Computed values

We ran HSE on Cu2AgPS4 in I-42m and found that its theoretical band gap Eg is 2.62 eV.

We ran MACE-MPA-0 (machine-learned potential) on MoMn3Se4 in P-43m (remark: without LO-TO splitting) and found that its highest phonon wavenumber at q = 0 (without LO–TO splitting) is 220 cm^-1.

When Mg3BeZn2S6 in Cm is calculated with GGA-PBEsol, the atomic volume is 19.9 A^3/atom.

When Mo2SSe3 in Pmn21 is calculated with PET-OMAD-S+D3(BJ) (machine-learned potential), the formation enthalpy is -0.79 eV atom⁻¹.

We ran BEEF-vdW on AlCo2Nd2 in Immm (under 5 GPa) and found that its total magnetic moment per atom is 1.26 Bohr magnetons per atom.

We ran r²SCAN on PbCaK2I6 in Fm-3m and found that its atomic volume is 48.7 A^3/atom.

When MnSi2 in Fm-3m is calculated with SCAN, the total magnetic moment per atom is 0.71 Bohr magnetons per atom.

When AuTi4C2As in P-6m2 (ε_[11-20] = +4.5%, uniaxial) is calculated with PET-OMat-S (machine-learned potential), the strain energy Es is 13.54 meV/atom and the applied uniaxial stress (σ > 0 for tension) is 7.189 GPa.

When TaMoTiO6 in P-31c is calculated with SevenNet-0 (machine-learned potential), the incompressibility is 164 GPa.

When Zr3GaC in Cmcm is calculated with GGA-PBEsol, the formation enthalpy is -0.74 eV atom⁻¹.

When Pb2SeTe in P4/mmm is calculated with GFN1-xTB (tight binding), the atomic volume is 28.3 A^3/atom.

We ran DD-RSH-CAM on SrBa2I6 in P-62m and found that its theoretical direct band gap is 4.462 eV.